Simulation summary

Task: estimate the r²SCAN result for rhombohedral BiAlO3 (R3c) ((10-10)-plane biaxial strain: +2%).
Answer: energy relative to the unstrained cell 6.064 meV/atom and mean in-plane stress, positive in tension 4.434 GPa

Q: What does GGA-PBEsol give for Ga4AlBAs6 (P3m1) (-2% biaxial strain in the (11-20) plane)?
A: The energy relative to the unstrained cell is 8.797 meV/atom and the mean in-plane stress, positive in tension is -3.327 GPa.

Task: estimate the MEAM (force field) result for C4Si (R3m) (-2.4% strain applied along the [0001] axis).
Answer: energy relative to the unstrained cell 7.893 meV/atom and uniaxial stress, positive in tension -15.49 GPa

Q: What does rVV10 give for zinc-blende InN (shear strain of +2.25% between the [110] and [001] directions)?
A: The energy relative to the unstrained cell is 1.898 meV/atom and the shear stress is 1.680 GPa.